compound; system; functional; remark; result
clean W(100) surface; one impact of a neutral 25 eV He atom, normal incidence, impact parameters 0.93 Å to top-layer W and 1.44 Å to W at depth 1.5 Å, slab at 0 K, depth measured from the topmost host atom, positive inward; r2SCAN molecular dynamics; one trajectory, not a mean; "ΔE_pot at 0.4 fs 0.03 eV; ΔE_pot at 2.2 fs 0.10 eV; ΔE_pot at 4.1 fs 0.28 eV; ΔE_pot at 6 fs 1.08 eV; ΔE_pot at 8 fs 7.63 eV; ΔE_pot at 10.4 fs 6.23 eV"
fluorinated monoclinic HfO2(-111), with 18.3 F per nm²; one impact of a neutral 75 eV Ar atom, incident along the normal, aimed at a point 0.1 Å from the highest atom, which is F, on a line that passes 0.08 Å from F 1.8 Å above the top and 0.69 Å from Hf at the top, slab at 0 K, depths below the host's highest atom, negative above it; r2SCAN molecular dynamics; one trajectory, not a mean; "ΔE_pot at 0.7 fs 0.00 eV; ΔE_pot at 4.1 fs 0.15 eV; ΔE_pot at 7.5 fs 2.16 eV; ΔE_pot at 11.1 fs 15.26 eV; ΔE_pot at 14.6 fs 32.49 eV; ΔE_pot at 16.5 fs 38.82 eV"
p(2×2)-reconstructed Si(100) slab (initially adsorbate-free, tilted dimers) with HBr added at an areal density of 0.8 nm⁻²; recoil ejection of SiBr from the surface, recoil: 17.86 eV to whole SiBr, direction: outward normal, Si-Si bonds to surface: 3, depth of group's Si below highest atom: 2.09 Å, cell: 1.18 nm², temperature: 0 K, one trajectory; r2SCAN molecular dynamics; -; "ΔE_pot at 74.77 fs 8.12 eV; ΔE_pot at 89.33 fs 8.97 eV; ΔE_pot at 102.41 fs 9.48 eV; ΔE_pot at 115.61 fs 9.80 eV"
Cl/Ge(100)-(2×1) (two Cl per dimer, one on each atom); one impact of a neutral 25 eV Ar atom, incidence normal to the surface, impact site 0.1 Å from the uppermost Ge atom, passing 0.70 Å from Cl sitting 2.0 Å above the top and 0.10 Å from Ge sitting at the top, target at 0 K, depths relative to the host's topmost atom, positive down; r2SCAN molecular dynamics; one trajectory, not a mean; "ΔE_pot at 41.6 fs 1.98 eV; ΔE_pot at 57 fs 5.57 eV; ΔE_pot at 92.3 fs 9.16 eV; ΔE_pot at 128.6 fs 14.35 eV; ΔE_pot at 209.6 fs 16.07 eV; ΔE_pot at 251.6 fs 15.13 eV"